HSE06 on r2SCAN geometries predicts that an In atom (neighbours O at 2.14, 2.17, 2.17, 2.22 and 2.52 Å; H at 1.83 Å; nearest metal Zn at 2.99 Å; 1.83 Å from the defect) at an O vacancy holding one H (charge -1; as H on metal; the missing O was bonded to 3 In; nearest metals In at 2.0 Å, In at 2.2 Å, In at 2.3 Å, Ga at 3.2 Å and Zn at 3.6 Å) in a-InGaZnO4 (low density, 4.75 g/cc) (remark: such values missed their lab check, which had only other elements; a learned potential made the glass; it may ionize in a larger cell; metals trap two of the electrons, and in HSE06 such forms are almost never as stable as charge +1) has a ¹¹⁵In NMR quadrupolar coupling parameter C_Q of 89 MHz and an EFG asymmetry parameter η of 0.44.